Calculated properties

We ran r2SCAN on InAl9Ga2P6Sb6 in No. 6 (pair in the far arrangement) and found that its interaction energy of the pair (negative for attraction) is 0.013 eV. When Si10C9Br in P3m1 (middle pair) is calculated with LDA (remark: doubtful: it includes the strain energy of another functional's geometry), the interaction energy of the pair (negative for attraction) is -0.495 eV. We ran HSE06 on NiAl5Ca4O13 in No. 1 (pair in the far arrangement) (remark: doubtful: the cell, or its vacuum, may be too small for this result) and found that its interaction energy of the pair (negative for attraction) is -0.006 eV. We ran GFN1-xTB (tight binding) on Zr2Co12GaSi6 in Pm (far pair) (remark: doubtful: it includes the strain energy of another functional's geometry) and found that its interaction energy of the pair (negative for attraction) is 0.661 eV. We ran MACE-MPA-0+D3(BJ) (machine-learned potential) on Zn6AgTi7O21 in P1 (close pair) and found that its interaction energy of the pair (negative for attraction) is 0.216 eV. When Zn6Cd5MgS9Se3 in No. 8 (two solute atoms near each other) is calculated with optB88-vdW+U (remark: doubtful: it includes the strain energy of another functional's geometry), the interaction energy of the pair (negative for attraction) is 0.023 eV. We ran MS-B86bl on PbAl7Ir4Ta4 in No. 42 (two solute atoms near each other) (remark: doubtful: it includes the strain energy of another functional's geometry) and found that its interaction energy of the pair (negative for attraction) is -0.193 eV. We ran HSE06 on In7GeN6As2 in No. 1 (two solute atoms near each other) (remark: doubtful: it includes the strain energy of another functional's geometry) and found that its interaction energy of the pair (negative for attraction) is -0.240 eV. When Nb16Hf2C15 in No. 1 (pair in the far arrangement) is calculated with r2SCAN+rVV10+SOC (remark: doubtful: it includes the strain energy of another functional's geometry), the interaction energy of the pair (negative for attraction) is 0.136 eV. We ran OFR2 on Ta2W4PS9Se2 in P1 (middle pair) (remark: doubtful: it includes the strain energy of another functional's geometry) and found that its interaction energy of the pair (negative for attraction) is -0.019 eV. When TiV13Co2 in Imma (middle pair) is calculated with HSE06 (remark: doubtful: it includes the strain energy of another functional's geometry), the interaction energy of the pair (negative for attraction) is -0.328 eV. When Al4Pt11Sn in No. 6 (pair in the far arrangement) is calculated with LDA (remark: doubtful: it includes the strain energy of another functional's geometry), the interaction energy of the pair (negative for attraction) is 0.552 eV.